## antipolar orthorhombic (Pbca) HfO2 with Ti on 12.5% of the cation sites, clamped to the polar phase's (001) plane at -2% biaxial strain, in its own lowest orientation, one quasi-random Hf28Ti4O64 cell
DFT (LDA) results
remark: not checked against measurements
energy difference from the polar Pca2_1 film, E − E$_{film}$(Pca2_1): -43.4 meV per formula unit

## vacancy-compensated Gd-doped HfO$_{2}$ (monoclinic, P21/c) with 6.25% Gd on cation sites and 1.56% vacancies on O sites, clamped to the polar phase's (001) plane at -1% biaxial strain, in its own lowest orientation, one quasi-random Hf30Gd2O63 cell
r2SCAN+rVV10 results
remark: not checked against measurements
energy difference from the polar Pca2_1 film, E − E$_{film}$(Pca2_1): -15.3 meV per formula unit

## N-doped Pca2₁ HfO$_{2}$ with N substituting on 3.12% of the anion sublattice and compensating O vacancies on 1.56% of O sites, clamped to the polar phase's (111) plane at +2% biaxial strain, in its own lowest orientation, Hf32O61N2 cell
HSE06 on r2SCAN+rVV10 geometries results
remark: not checked against measurements
energy difference from the polar Pca2_1 film, E − E$_{film}$(Pca2_1): 0.0 meV per formula unit

## polar orthorhombic (Pca21) HfO$_{2}$ with Al on 6.25% of the cation sites and Ta on 6.25% of the cation sites, clamped to the polar phase's (001) plane at -2% biaxial strain, in its own lowest orientation, one quasi-random Hf28Al2Ta2O64 cell
HSE06 on r2SCAN+rVV10 geometries results
remark: not checked against measurements
energy difference from the polar Pca2_1 film, E − E$_{film}$(Pca2_1): -26.3 meV per formula unit

## antipolar o-phase of ZrO$_{2}$ with space group P 2_1/b 2_1/c 2_1/a (Pbca), clamped to the polar phase's (101) plane at -1% biaxial strain, in its own lowest orientation
DFT-r2SCAN results
remark: not checked against measurements
energy difference from the polar Pca2_1 film, E − E$_{film}$(Pca2_1): -14.2 meV per formula unit

## non-polar orthorhombic (Pbcn) HfO2 with Sc on 6.25% of the cation sites and compensating vacancies on 1.56% of the O sites, clamped to the polar phase's (111) plane at +3% biaxial strain, in its own lowest orientation, one quasi-random Hf30Sc2O63 cell
DFT-r2SCAN results
remark: not checked against measurements
energy difference from the polar Pca2_1 film, E − E$_{film}$(Pca2_1): 10.8 meV per formula unit

## polar o-HfO$_{2}$ with 6.25% of the cations replaced by La and 1.56% of the O sites left vacant as compensation, clamped to the polar phase's (001) plane at +3% biaxial strain, in its own lowest orientation, one quasi-random Hf30La2O63 cell
DFT-PBEsol results
remark: not checked against measurements
energy difference from the polar Pca2_1 film, E − E$_{film}$(Pca2_1): -24.8 meV per formula unit

## Y-doped antipolar orthorhombic Pbca Hf$_{0.5}$Zr$_{0.5}$O$_{2}$ with 12.5% Y on the cation sites and 3.12% charge-compensating O vacancies on the O sites, clamped to the polar phase's (111) plane at +2% biaxial strain, in its own lowest orientation, one quasi-random Hf14Zr14Y4O62 cell
HSE06 on r2SCAN+rVV10 geometries results
remark: not checked against measurements; the polar phase is strongly distorted
energy difference from the polar Pca2_1 film, E − E$_{film}$(Pca2_1): -7.0 meV per formula unit

## tetragonal (P42/nmc) phase of Hf$_{0.5}$Zr$_{0.5}$O$_{2}$ doped with Ba on 6.25% of cation sites, with 3.12% of the O sites vacant for charge compensation, clamped to the polar phase's (001) plane at 0% biaxial strain, in its own lowest orientation, one quasi-random Hf15Zr15Ba2O62 cell
DFT (LDA) results
remark: the same calculation in r2SCAN+rVV10 missed its lab check; the tetragonal cell is distorted, and is tetragonal only on average
energy difference from the polar Pca2_1 film, E − E$_{film}$(Pca2_1): 4.1 meV per formula unit

## vacancy-compensated Ga-doped ZrO$_{2}$ (monoclinic, P21/c) with 6.25% Ga on cation sites and 1.56% vacancies on O sites, clamped to the polar phase's (001) plane at +2% biaxial strain, in its own lowest orientation, one quasi-random Zr30Ga2O63 cell
DFT-PBEsol results
remark: not checked against measurements
energy difference from the polar Pca2_1 film, E − E$_{film}$(Pca2_1): -74.1 meV per formula unit

## polar o-HfO$_{2}$ with 12.5% of the cations replaced by Al and 3.12% of the O sites left vacant as compensation, clamped to the polar phase's (001) plane at -2% biaxial strain, in its own lowest orientation, one quasi-random Hf28Al4O62 cell
DFT (LDA) results
remark: not checked against measurements; a more distorted form of the stress-free polar phase is lower
energy difference from the polar Pca2_1 film, E − E$_{film}$(Pca2_1): -13.0 meV per formula unit

## tetragonal (P42/nmc) HfO2 with La on 6.25% of the cation sites and Nb on 6.25% of the cation sites, clamped to the polar phase's (001) plane at 0% biaxial strain, in its own lowest orientation, one quasi-random Hf28La2Nb2O64 cell
DFT (LDA) results
remark: the same calculation in r2SCAN+rVV10 missed its lab check; the tetragonal cell is distorted, and is tetragonal only on average
energy difference from the polar Pca2_1 film, E − E$_{film}$(Pca2_1): 38.6 meV per formula unit

## Lu-doped antipolar orthorhombic Pbca ZrO$_{2}$ with 6.25% Lu on the cation sites and 1.56% charge-compensating O vacancies on the O sites, clamped to the polar phase's (001) plane at -2% biaxial strain, in its own lowest orientation, one quasi-random Zr30Lu2O63 cell
DFT (LDA) results
remark: not checked against measurements
energy difference from the polar Pca2_1 film, E − E$_{film}$(Pca2_1): -40.7 meV per formula unit

## tetragonal (P42/nmc) phase of ZrO$_{2}$ doped with In on 6.25% of cation sites, with 1.56% of the O sites vacant for charge compensation, clamped to the polar phase's (111) plane at +2% biaxial strain, in its own lowest orientation, one quasi-random Zr30In2O63 cell
DFT-PBEsol results
remark: the same calculation in r2SCAN+rVV10 missed its lab check; the tetragonal cell is distorted, and is tetragonal only on average
energy difference from the polar Pca2_1 film, E − E$_{film}$(Pca2_1): -0.4 meV per formula unit

## tetragonal (P42/nmc) ZrO2 with Er on 6.25% of the cation sites and compensating vacancies on 1.56% of the O sites, clamped to the polar phase's (111) plane at +2% biaxial strain, in its own lowest orientation, one quasi-random Zr30Er2O63 cell
DFT-r2SCAN results
remark: the same calculation in r2SCAN+rVV10 missed its lab check; the tetragonal cell is distorted, and is tetragonal only on average
energy difference from the polar Pca2_1 film, E − E$_{film}$(Pca2_1): -6.7 meV per formula unit

## polar o-HfO$_{2}$ with 12.5% of the cations replaced by Y and 3.12% of the O sites left vacant as compensation, clamped to the polar phase's (001) plane at 0% biaxial strain, in its own lowest orientation, one quasi-random Hf28Y4O62 cell
r2SCAN+rVV10 results
remark: not checked against measurements
energy difference from the polar Pca2_1 film, E − E$_{film}$(Pca2_1): 0.0 meV per formula unit